Crystal & Symmetry & Functional & Remark & Result \\
\hline
Zn3SnSe2Te2 & #38 & PBEsol & - & directional harmonic mean hole mass ⟨1/mh*⟩⁻¹ 0.407 m_e; VRH shear modulus G 20.04 GPa; Hill Young's modulus EH 52.56 GPa; ν (Hill average) 0.311; longitudinal sound velocity vl (polycrystalline) 3.592 km/s \\
GaInB2As3Sb & #8 & HSE06 & doubtful & calculated Eg 0.28 eV \\
Sr2SCl2 & P-3m1 & r²SCAN+D3(BJ) & - & calculated Eg 4.23 eV \\
SnGeIn2S5 & #160 & rVV10 & - & elastic constant C33 41.65 GPa; elastic constant C44 14.07 GPa; ν (Hill average) 0.314 \\